* Zr₄CoAg (P4/mmm): DFT-r2SCAN stiffness matrix element C11 194 GPa, stiffness matrix element C12 54.6 GPa, stiffness matrix element C13 89.1 GPa, stiffness matrix element C33 147 GPa, stiffness matrix element C44 66.8 GPa, stiffness matrix element C66 42.0 GPa
* MgIrGa₂ (Cmcm): DFT-r2SCAN stiffness matrix element C11 113 GPa, stiffness matrix element C12 79.3 GPa, stiffness matrix element C13 105 GPa, stiffness matrix element C22 177 GPa, stiffness matrix element C23 75.8 GPa, stiffness matrix element C33 142 GPa
* Ca₅Y₃S₈ (R3̄m): DFT-r2SCAN stiffness matrix element C11 138 GPa, stiffness matrix element C12 35.8 GPa, stiffness matrix element C13 48.8 GPa, stiffness matrix element C33 124 GPa, stiffness matrix element C44 63.2 GPa, stiffness matrix element C14 -18.4 GPa
* C₂₆H₂₂N₄O₂ (P1̄): r2SCAN+rVV10 stiffness matrix element C45 -3.9 GPa, stiffness matrix element C46 2.1 GPa, stiffness matrix element C56 -5.7 GPa
* Sr₂ZnSbP (Cmc2₁): r2SCAN+rVV10 stiffness matrix element C44 25.4 GPa, stiffness matrix element C55 26.8 GPa, stiffness matrix element C66 31.4 GPa
* AuNbS₃ (P2₁/m): r2SCAN+rVV10 stiffness matrix element C46 -2.2 GPa
* La3Co4Ga2 (C2/m): DFT-r2SCAN stiffness matrix element C11 92.2 GPa, stiffness matrix element C12 41.3 GPa, stiffness matrix element C13 67.5 GPa, stiffness matrix element C22 123 GPa, stiffness matrix element C23 68.0 GPa, stiffness matrix element C33 122 GPa
* Ba₂Pt₂Ga₃Sn (Cm): DFT-r2SCAN stiffness matrix element C44 44.9 GPa, stiffness matrix element C55 21.7 GPa, stiffness matrix element C66 13.3 GPa, stiffness matrix element C15 2.7 GPa, stiffness matrix element C25 0.5 GPa, stiffness matrix element C35 0.8 GPa
* Y₃MnTe (P2₁/m): r2SCAN+rVV10 stiffness matrix element C11 94.8 GPa, stiffness matrix element C12 37.6 GPa, stiffness matrix element C13 35.3 GPa, stiffness matrix element C22 95.5 GPa, stiffness matrix element C23 43.0 GPa, stiffness matrix element C33 93.5 GPa
* La₂RhAu₃Zn₄ (P4̄m2): DFT-r2SCAN stiffness matrix element C11 110 GPa, stiffness matrix element C12 94.5 GPa, stiffness matrix element C13 90.9 GPa, stiffness matrix element C33 122 GPa, stiffness matrix element C44 29.8 GPa, stiffness matrix element C66 21.7 GPa
* YAu₇Al₅ (Imm2): DFT-r2SCAN stiffness matrix element C11 155 GPa, stiffness matrix element C12 77.5 GPa, stiffness matrix element C13 76.9 GPa, stiffness matrix element C22 189 GPa, stiffness matrix element C23 72.5 GPa, stiffness matrix element C33 212 GPa
* WO₂ (Fm3̄m): r2SCAN+U stiffness matrix element C11 635 GPa, stiffness matrix element C12 142 GPa, stiffness matrix element C44 159 GPa
* BaSrAuGeSi₂ (Fmmm): DFT-r2SCAN stiffness matrix element C44 29.4 GPa, stiffness matrix element C55 54.4 GPa, stiffness matrix element C66 36.7 GPa
* P₂Se₂O₉ (Cc): DFT-r2SCAN stiffness matrix element C44 41.9 GPa, stiffness matrix element C55 36.5 GPa, stiffness matrix element C66 55.0 GPa, stiffness matrix element C15 -11.4 GPa, stiffness matrix element C25 2.8 GPa, stiffness matrix element C35 0.1 GPa
* Ni₅Pt₂ (C2/m): DFT-r2SCAN stiffness matrix element C44 111 GPa, stiffness matrix element C55 85.1 GPa, stiffness matrix element C66 113 GPa, stiffness matrix element C15 -37.5 GPa, stiffness matrix element C25 1.2 GPa, stiffness matrix element C35 31.9 GPa
* NbVNi (Amm2): DFT-r2SCAN stiffness matrix element C11 359 GPa, stiffness matrix element C12 142 GPa, stiffness matrix element C13 150 GPa, stiffness matrix element C22 327 GPa, stiffness matrix element C23 148 GPa, stiffness matrix element C33 311 GPa
* NbP₂S₈ (P4̄n2): DFT-r2SCAN stiffness matrix element C11 49.7 GPa, stiffness matrix element C12 13.8 GPa, stiffness matrix element C13 8.6 GPa, stiffness matrix element C33 11.3 GPa, stiffness matrix element C44 3.6 GPa, stiffness matrix element C66 12.2 GPa
* Co3Ti(PO4)4 (Pm): r2SCAN+U stiffness matrix element C46 -3.8 GPa
* NaGeNbO₅ (P2₁/c): DFT-r2SCAN stiffness matrix element C44 41.8 GPa, stiffness matrix element C55 59.0 GPa, stiffness matrix element C66 47.2 GPa, stiffness matrix element C15 15.2 GPa, stiffness matrix element C25 8.6 GPa, stiffness matrix element C35 6.1 GPa
* BaUTiO₆ (P2₁/c): DFT-r2SCAN stiffness matrix element C11 91.4 GPa, stiffness matrix element C12 66.9 GPa, stiffness matrix element C13 50.1 GPa, stiffness matrix element C22 155 GPa, stiffness matrix element C23 75.9 GPa, stiffness matrix element C33 139 GPa
* La₂In₃Sn₃ (Pmmm): DFT-r2SCAN stiffness matrix element C11 82.6 GPa, stiffness matrix element C12 42.8 GPa, stiffness matrix element C13 46.5 GPa, stiffness matrix element C22 86.0 GPa, stiffness matrix element C23 41.5 GPa, stiffness matrix element C33 84.0 GPa
* Ca₅In₄Ga (P4/mmm): DFT-r2SCAN stiffness matrix element C11 53.8 GPa, stiffness matrix element C12 28.7 GPa, stiffness matrix element C13 32.9 GPa, stiffness matrix element C33 50.0 GPa, stiffness matrix element C44 41.0 GPa, stiffness matrix element C66 40.1 GPa
* C₂H₉Cl₂NNiO₄ (P2₁): r2SCAN+U+rVV10 stiffness matrix element C44 16.7 GPa, stiffness matrix element C55 14.9 GPa, stiffness matrix element C66 16.1 GPa, stiffness matrix element C15 1.0 GPa, stiffness matrix element C25 -0.4 GPa, stiffness matrix element C35 -5.3 GPa
* La2Au3Si (Pmm2): DFT-r2SCAN stiffness matrix element C44 34.7 GPa, stiffness matrix element C55 10.8 GPa, stiffness matrix element C66 25.4 GPa
* Y₂IrTe (R3m): r2SCAN+rVV10 stiffness matrix element C11 115 GPa, stiffness matrix element C12 54.4 GPa, stiffness matrix element C13 60.9 GPa, stiffness matrix element C33 131 GPa, stiffness matrix element C44 43.4 GPa, stiffness matrix element C14 -7.4 GPa
* NbFe₂Ni₈ (C2/m): DFT-r2SCAN stiffness matrix element C46 1.4 GPa
* MgZnSi₂As₄ (I4̄): DFT-r2SCAN stiffness matrix element C16 -0.8 GPa
* C₁₀H₈N₂O₆V₂Zn (P1̄): r2SCAN+rVV10 stiffness matrix element C45 4.9 GPa, stiffness matrix element C46 1.1 GPa, stiffness matrix element C56 -1.7 GPa
* VPd₄Ag (Pmmm): DFT-r2SCAN stiffness matrix element C11 269 GPa, stiffness matrix element C12 131 GPa, stiffness matrix element C13 90.8 GPa, stiffness matrix element C22 222 GPa, stiffness matrix element C23 147 GPa, stiffness matrix element C33 251 GPa
* C₄H₁₂N₄O₆ (C2/c): r2SCAN+rVV10 stiffness matrix element C44 5.4 GPa, stiffness matrix element C55 4.5 GPa, stiffness matrix element C66 8.1 GPa, stiffness matrix element C15 2.4 GPa, stiffness matrix element C25 2.1 GPa, stiffness matrix element C35 3.0 GPa
* RhPt₂Ga₈ (C2/m): DFT-r2SCAN stiffness matrix element C46 -13.6 GPa
* Ca₂Pt₂InSn₃ (Cm): DFT-r2SCAN stiffness matrix element C11 109 GPa, stiffness matrix element C12 43.0 GPa, stiffness matrix element C13 37.5 GPa, stiffness matrix element C22 140 GPa, stiffness matrix element C23 82.9 GPa, stiffness matrix element C33 104 GPa